DD-PBE0 on HSE06 geometries predicts that a pair made of a substitutional Y impurity at the Al site and a vacancy on the N sublattice in wurtzite aluminum nitride (No. 186) (charge 0, spin 1/2, about Cs symmetry, nucleus: N with 4 Al at 1.87 to 1.90 Å, 3.68 Å from the atom with the most spin, mean of 2 alike) has an isotropic ¹⁴N hfcc of 16.4 MHz, an axial part b of the ¹⁴N hyperfine interaction (A∥ = a_iso + 2b) of 1.89 MHz and a net spin within the atom's Voronoi cell of 0.043 electrons.
DD-PBE0 on HSE06 geometries predicts that Rh on Ga's site in wurtzite GaN (P63mc) (charge 0, spin 1, about C3v symmetry, nucleus: N with 3 Ga at 1.92 to 1.95 Å and 1 Rh at 2.07 Å, 2.07 Å from the atom with the most spin, mean of 3 alike) has an isotropic ¹⁴N hfcc of 12.2 MHz, an axial part b of the ¹⁴N hyperfine interaction (A∥ = a_iso + 2b) of 3.40 MHz, an e²Qq/h (¹⁴N) of 0.51 MHz and a net spin within the atom's Voronoi cell of 0.185 electrons.
r2SCAN on HSE06 geometries gives a substitutional Mg impurity at the B site in c-boron nitride (charge 0, spin 1/2, about C3v symmetry, nucleus: N with 3 B at 1.50 to 1.51 Å and 1 Mg at 1.82 Å, 3.02 Å from the atom with the most spin, mean of 3 alike) (remark: in a test radical the isotropic part was over 25% off the all-electron value) an isotropic ¹⁴N hfcc of 1.43 MHz and an axial part b of the ¹⁴N hyperfine interaction (A∥ = a_iso + 2b) of 1.99 MHz.